Calculated properties

formula  space group  functional  result
TiRh4  I4/mmm, tetragonal  DFT (PBEsol)  electronic density of states near the Fermi level (within about 0.2 eV) 1.237 states/eV per atom; Voigt–Reuss–Hill shear modulus 92.46 GPa; Hill-averaged Young's modulus 247.4 GPa; elastic stiffness c11 401.1 GPa; elastic stiffness c12 138.5 GPa; elastic stiffness c13 208.6 GPa
Sc5N4  R-3m, rhombohedral  optB88-vdW  electronic density of states near the Fermi level (within about 0.2 eV) 0.302 states/eV per atom